Computed values

Task: estimate the PBEsol result for hexagonal Ca₂Zn₂SiGe in P6̄m2.
Answer: average DOS within approximately ±0.2 eV of the Fermi level 0.219 states/eV per atom, VRH shear modulus G 44.54 GPa, aggregate Young's modulus Y (VRH) 106.0 GPa, elastic stiffness c11 158.1 GPa, elastic stiffness c12 34.44 GPa and elastic stiffness c13 31.38 GPa

Q: What does HISS+SOC give for Co2RhAl3 in Cmmm?
A: The average DOS within approximately ±0.2 eV of the Fermi level is 0.179 states/eV per atom.